Q: What does RPBE-D3//r2SCAN+rVV10 give for SiH₂I₂ adsorbed on the α-cristobalite SiO₂ (101) surface (4.9 single silanols nm⁻²) (molecular adsorption, coverage 0.61 nm⁻²) (remark: the same calculation in r2SCAN+rVV10 missed its lab check)?
A: The electronic adsorption energy ΔE_ads, exothermic negative is -0.48 eV.

Q: What does RPA@PBEsol//r2SCAN+rVV10 give for MeOH adsorbed on bare monoclinic HfO2(-111) (molecular adsorption, coverage 0.76 nm⁻²) (remark: not checked against measurements)?
A: The electronic adsorption energy ΔE_ads, exothermic negative is -1.34 eV.